Calculated properties

amorphous In-Ga oxide (In:Ga = 1:1), O atom (bonded to 1 In and 2 Ga; 3.98 Å from the defect) at interstitial H (charge -1; as a hydroxyl; nearest metals In at 2.4 Å, In at 2.5 Å, Ga at 2.8 Å, In at 2.9 Å and In at 3.0 Å); DFT-r2SCAN (remark: such values missed their lab check; a learned potential made the glass; it may ionize in a larger cell; metals trap two of the electrons, and in HSE06 such forms are almost never as stable as charge +1; includes a lasting rearrangement of the glass); C_Q (e²qQ/h) of ¹⁷O: 6.55 MHz; asymmetry ηQ of the quadrupole coupling tensor: 0.40
amorphous InGaO_x (In/Ga = 3/1), O atom (bonded to 2 In and 1 Ga; 2.62 Å from the defect) at interstitial H (charge +1; as a hydroxyl; nearest metals In at 2.5 Å, In at 2.7 Å, In at 2.7 Å, In at 2.9 Å and In at 3.2 Å); LAK on r2SCAN geometries (remark: such values missed their lab check; a learned potential made the glass); C_Q (e²qQ/h) of ¹⁷O: -2.10 MHz
amorphous InGaZnO4 with a low mass density of 4.75 g cm⁻³, O atom (bonded to 2 Ga and 1 Zn; 3.17 Å from the defect) at an O vacancy holding two H (charge +2; as one H on metal and a hydroxyl; the missing O was bonded to 1 In, 1 Ga and 1 Zn; nearest metals Ga at 1.8 Å, In at 2.1 Å, Zn at 2.6 Å, Ga at 3.1 Å and Zn at 3.8 Å); LAK on r2SCAN geometries (remark: such values missed their lab check; a learned potential made the glass); C_Q (e²qQ/h) of ¹⁷O: 4.40 MHz
In-Ga-Zn oxide (amorphous, 1:1:2 metal atomic ratio), O atom (bonded to 1 In, 1 Ga and 1 Zn; 3.30 Å from the defect) at interstitial H (charge +1; as a hydroxyl; nearest metals Zn at 2.3 Å, In at 2.5 Å, Zn at 2.6 Å, In at 2.7 Å and Zn at 3.2 Å); DFT-r2SCAN (remark: such values missed their lab check; a learned potential made the glass); C_Q (e²qQ/h) of ¹⁷O: 4.46 MHz; asymmetry ηQ of the quadrupole coupling tensor: 0.63
amorphous In-Ga-Zn oxide (In:Ga:Zn = 3:1:1), O atom (bonded to 2 Ga; 3.86 Å from the defect) at an O vacancy holding two H (charge +2; as one H on metal and a hydroxyl; the missing O was bonded to 3 In and 1 Ga; nearest metals Ga at 1.7 Å, In at 2.3 Å, In at 2.6 Å, In at 2.9 Å and In at 3.3 Å); LAK on r2SCAN geometries (remark: such values missed their lab check; a learned potential made the glass); C_Q (e²qQ/h) of ¹⁷O: 4.58 MHz
amorphous Ga-Zn oxide (Ga:Zn = 1:5), O atom (bonded to 4 Zn at 1.98 to 2.08 Å), defect-free, quenched sample 2; DFT-r2SCAN (remark: such values missed their lab check; a learned potential made the glass); C_Q (e²qQ/h) of ¹⁷O: -2.90 MHz; asymmetry ηQ of the quadrupole coupling tensor: 0.78
In-Ga-Zn oxide (amorphous, 3:1:2 metal atomic ratio), O atom (bonded to 1 In, 2 Ga and 1 Zn; 3.15 Å from the defect) at an O vacancy (charge 0; the missing O was bonded to 2 In and 1 Ga; nearest metals In at 1.7 Å, In at 2.3 Å, Ga at 2.4 Å, Ga at 3.1 Å and Zn at 3.5 Å); HSE06 on r2SCAN geometries (remark: such values missed their lab check; a learned potential made the glass; it may ionize in a larger cell); C_Q (e²qQ/h) of ¹⁷O: -2.59 MHz
amorphous InZnO_x (In/Zn = 1/3), O atom (bonded to 4 Zn at 1.94 to 1.98 Å), melt-quench model no. 1, without defects; LAK on r2SCAN geometries (remark: such values missed their lab check; a learned potential made the glass); C_Q (e²qQ/h) of ¹⁷O: 2.89 MHz
amorphous GaZnO_x (Ga/Zn = 1/1), O atom (bonded to 3 Ga; 3.23 Å from the defect) at an O vacancy (charge 0; the missing O was bonded to 2 Ga and 1 Zn; nearest metals Ga at 1.4 Å, Zn at 1.8 Å, Ga at 2.1 Å, Ga at 3.3 Å and Zn at 3.3 Å); DFT-r2SCAN (remark: such values missed their lab check; a learned potential made the glass); C_Q (e²qQ/h) of ¹⁷O: 5.51 MHz; asymmetry ηQ of the quadrupole coupling tensor: 0.53
amorphous InGaO_x (In/Ga = 2/1), O atom (bonded to 3 In; 3.02 Å from the defect) at interstitial H (charge -1; as H on metal; nearest metals In at 1.9 Å, Ga at 2.4 Å, In at 2.6 Å, Ga at 2.9 Å and In at 3.0 Å); LAK on r2SCAN geometries (remark: such values missed their lab check; a learned potential made the glass; usually not the lowest form at this charge); C_Q (e²qQ/h) of ¹⁷O: -2.22 MHz
amorphous In-Ga-Zn oxide (In:Ga:Zn = 1:2:1), O atom (bonded to 1 In and 2 Ga at 1.90 to 2.06 Å), defect-free, quenched sample 2; HSE06 on r2SCAN geometries (remark: such values missed their lab check; a learned potential made the glass); C_Q (e²qQ/h) of ¹⁷O: 4.75 MHz
In-Ga-Zn oxide (amorphous, 1:3:6 metal atomic ratio), O atom (bonded to 2 Ga and 1 Zn at 1.82 to 2.06 Å), melt-quench model no. 3, without defects; r2SCAN with semicore states (remark: such values missed their lab check; a learned potential made the glass); C_Q (e²qQ/h) of ¹⁷O: 4.60 MHz